Simulation summary

PBE predicts that orthorhombic BaNiF₄ (barium nickel fluoride) in Cmc2₁, #36 has a calculated smallest direct gap of 1.64 eV.
HSEsol gives tetragonal AgZn₂AlTe₄ in I-4, #82 a calculated smallest direct gap of 1.86 eV, a density of 5.58 g/cm3 and an energy relative to competing phases of 11 meV atom⁻¹.
HSE06 gives Rb2CuInCl6 in R-3m a calculated smallest direct gap of 1.92 eV.
HSE06 gives RbMnCl3 in Pm-3m a calculated smallest direct gap of 5.54 eV and a density of 3.14 g/cm3. Experimentally, RbMnCl3 (hexagonal, hexagonal BaTiO3 type, P63/mmc) has a density of 3.1 g/cm³ (immersion).
HSE06 gives AgBi(SeO4)2 in I-4 a calculated smallest direct gap of 3.99 eV, a calculated band gap including spin-orbit coupling of 2.91 eV, a density of 6.43 g/cm3 and an energy relative to competing phases of 21 meV atom⁻¹.
r²SCAN+U+rVV10 predicts that rhombohedral Mn₂AsBr in R-3m, #166 has a calculated smallest direct gap of 1.17 eV.
HSE06 predicts that tetragonal LiSrVO₄ (lithium strontium vanadate) in I-4, #82 has a calculated smallest direct gap of 5.27 eV.
HSE06 gives rhombohedral SnO (tin monoxide) in R-3, #148 a calculated smallest direct gap of 2.52 eV. When SnO (P4/nmm) is measured, the smallest direct gap is 2.27 eV.